[r²SCAN+D3(BJ)] monoclinic HfZr₂TaSe₈ (P2/m, no. 10), ε_[100] = +0.8%, uniaxial: distance from selenium to the furthest atom in its first coordination sphere = 2.708 Å, mean ε_trans = -0.154 %
[mBJ] rhombohedral ScTlSe₂ (R3̄m, no. 166): calculated electronic band gap = 1.13 eV
[r²SCAN-L] Ta2Cr3Ru (R-3m): electronic density of states near the Fermi level (within about 0.2 eV) = 1.423 states/eV per atom
[PET-OMat-S (machine-learned potential)] tetragonal IrRhNi₄Al₆ (I4mm, no. 107): atomic volume = 12.7 A^3/atom